## HfZrMo2Si2 in Pmc21
PET-OMat-S (machine-learned potential) results
energy of formation: -0.71 eV per atom